formula & space group & method & result \\
\hline
Hg₃SeTe₂ & P3m1 & r²SCAN & density 7.701 g/cm³; mean distance to the nearest neighbour 2.766 Å; lattice constant a 4.559 Å; lattice constant c 22.42 Å; mean distance from the Hg site to its 4 nearest neighbours 2.797 Å \\
PdCoB₂ & Pmn2₁ & GGA-PBE & density 8.424 g/cm³; mean distance to the nearest neighbour 1.981 Å; lattice constant a 3.034 Å; lattice constant b 6.086 Å; lattice constant c 3.992 Å; mean distance from the Pd site to its 7 nearest neighbours 2.427 Å \\
Pb₂SbTaO₆ & P4/mmm & r²SCAN & density 9.446 g/cm³; mean distance to the nearest neighbour 2.202 Å; lattice constant a 4.133 Å; lattice constant c 8.366 Å; mean distance from the Pb site to its 12 nearest neighbours 2.937 Å \\
SrSnSb & R3 & GGA-PBEsol & density 5.270 g/cm³; mean distance to the nearest neighbour 3.028 Å; lattice constant a 10.88 Å; lattice constant c 12.09 Å; mean distance from the Sn site to its 3 nearest neighbours 2.886 Å \\